Q: What does PET-MAD, by classical dynamics at 300 K give for 6H-GaAs (space group #186) (temperature: 1200)?
A: The linear CTE at room temperature (MD, universal potential) is 8.0 ×10⁻⁶ K⁻¹.

Q: What does r2SCAN give for GeSiS3 (space group P21/c)?
A: The D_calc is 2.56 g/cm³, the E_compound − E_competing phases is 53 meV/atom and the cohesive energy per atom is 4.01 eV atom⁻¹.

Q: What does PBEsol give for V2Ti3MgSi2O16 (space group #12)?
A: The G is 60 GPa and the Young's modulus is 147 GPa.

Task: estimate the HSE06 result for the uranium scandium carbide USc6C6 (space group #148).
Answer: calculated minimum direct band gap 1.36 eV